First-principles data

According to HSE06 hybrid DFT, the Mn_Co defect in CoNi₂Cu₂ (P-3m1) (1 of 7 replaced) (remark: doubtful: the cells may be in different spin or electronic states, so their differences needn't come from the stated change) has a DOS within ~0.4 eV of E_F of 0.288 states/eV per atom, a spin polarisation of the electronic states near the Fermi level of -17.59 %, a net magnetic moment of the simulation cell (spin only) of 29.02 μ_B and a highest spin moment of any atom of 4.026 μ_B.
According to r2SCAN meta-GGA, the Pb_As defect in BaRh₂GaAs (I4mm) (1 of 5 replaced) has a DOS within ~0.4 eV of E_F of 0.328 states/eV per atom.
According to GGA-PBEsol, Co₂PdNi₂ (R-3m) has a stiffness matrix element C13 of 129.7 GPa, a stiffness matrix element C33 of 409.1 GPa, a stiffness matrix element C44 of 82.71 GPa, a highest spin moment of any atom of 1.726 μ_B, a Poisson's ratio (Voigt–Reuss–Hill average) of 0.304 and a v_L (polycrystal) of 6.008 km/s.
At the r²SCAN+rVV10+SOC level, a (100)-oriented PbSn₂Te₃ surface (Immm) (t_film = 6.7 Å) (remark: doubtful: it includes the strain energy of another functional's geometry) shows an E_surf of 0.5 J/m².
At the r²SCAN+rVV10 level, a (010)-oriented HfTaNiSi₂ surface (C2/m) (t_film = 3.8 Å) shows a calculated band gap of 0.0 eV.
At the DD-PBE0 level, the neutral V_Zr defect in HfZrO₄ (I4₁/amd) (24-atom supercell) shows a calculated largest E_g near the Fermi energy of 3.275 eV, a calculated ε(lowest unoccupied) − ε(highest occupied) of 0.000 eV, a net magnetic moment of the simulation cell (spin only) of 4 μ_B and a highest spin moment of any atom of 0.457 μ_B.
According to r²SCAN+rVV10, a two-dimensional (2D) nanosheet of Zr₃TaSe₈ (R-3m) (thickness 1 layer) has an energy of cleavage of 0.3 J/m².
According to r²SCAN+D3(BJ)-ATM+SOC, the Hf_Sn defect in stannite Cu₂ZnSnS₄ (doped with 12.5% hafnium) has a calculated largest E_g near the Fermi energy of 0.501 eV and a calculated ε(lowest unoccupied) − ε(highest occupied) of 0.501 eV.
According to r²SCAN+D3(BJ)-ATM, the neutral Zn_Br defect in a sheet of ZnBr₂ (36-atom supercell) has a calculated largest E_g near the Fermi energy of 1.713 eV and a calculated ε(lowest unoccupied) − ε(highest occupied) of 0.916 eV.
At the PET-MAD-S 1.6 (machine-learned potential) level, Cs₅F₄Cl (C2/m) shows a lowest zone-center optical phonon frequency (negative if imaginary) of 38.22 cm^-1.
According to HSE06 hybrid DFT, a (001)-oriented Rb₂MgCl₂Br₂ surface (I4/mmm) (t_film = 8.4 Å) has an avg. NN distance r_NN of 2.831 Å, a distance between the top and bottom atomic planes of the slab of 5.345 Å and a shortest interatomic contact of 2.528 Å.
According to SevenNet-l3i5 (machine-learned potential), vanadium at the titanium position (next to 2 As, 3 Ga and 10 Ti) in Ti₁₀Ga₃As₃ (P-62m) (1 of 20 replaced) has a substitutional energy of 0.7 eV.
At the HSE06 hybrid DFT level, Cd2HgTe3 (Cmc21) shows a mean atomic volume of 35 Å^3/atom.
At the r2SCAN meta-GGA level, a (001)-oriented Hf₃NiGe₂ surface (Pnma) (t_film = 10.2 Å) shows an avg. NN distance r_NN of 2.522 Å, a distance between the top and bottom atomic planes of the slab of 9.031 Å and a shortest interatomic contact of 2.325 Å.
According to r2SCAN meta-GGA, the P_S defect (next to 1 Ca and 3 Mo) in Chevrel phase CaMo₆S₈ (1 of 16 replaced) has a substitutional energy of 1.9 eV.
At the HSE06 hybrid DFT level, the W_Mo defect in Mo₃Zn (Pm-3n) (1 of 24 replaced) (remark: doubtful: it includes the strain energy of another functional's geometry) shows a substitutional energy of 0.2 eV.
At the HSE06 hybrid DFT level, a (100)-oriented Mg₂AgGaSe₄ surface (I-42m) (t_film = 11.9 Å) shows an E_surf of 0.7 J/m².
At the vdW-DF3-opt1 level, the (11-20) surface of CsTlZn2Sb2 (P-3m1) (9.0 Å film) (remark: doubtful: it includes the strain energy of another functional's geometry) shows an E_surf of 0.4 J/m².
At the HSE06+D3(BJ) level, a sheet of NpO2F2 (R-3m) (1 layer) shows a conduction band minimum below the vacuum level of 6.1 eV.
According to r2SCAN meta-GGA, MoIn2SbO8 (Cmmm) (remark: not the ground state) has a lattice parameter a of 6.654 Å, a unit-cell parameter b of 6.855 Å and a c-axis lattice parameter of 6.402 Å.
According to HSE06 hybrid DFT, the neutral Oᵢ defect in YIn₇ (Fm-3m) (32-atom host supercell, Y-rich regime) (remark: doubtful: it includes the strain energy of another functional's geometry) has an E_f of -2.3 eV.
According to TM, the Sc_Ti defect in TiSiC₂ (Pmc2₁) (1 of 8 replaced) has a substitutional energy of 0.7 eV.
According to r²SCAN+SOC, the Sr_La defect in La₃CSb (Pm-3m) (1 of 24 replaced) has a DOS within ~0.4 eV of E_F of 0.662 states/eV per atom.
According to PET-MAD-S 1.6 (machine-learned potential), the (001) surface of TaW2Mo8 (C2/m) (17.8 Å film) has an E_surf of 3.5 J/m².